Simulation summary

crystal	system	functional	remark	Ga 2p core-level shift (CLS) from the mean Ga binding energy in the pristine film [eV]
amorphous InGaZnO4 (cooled at 3 K/ps)	Ga atom (neighbours O at 1.83, 1.84, 1.85 and 1.86 Å; nearest metal Zn at 2.90 Å), defect-free, quenched sample 7	r²SCAN ΔSCF	not checked against measurements; a learned potential made the glass	-0.32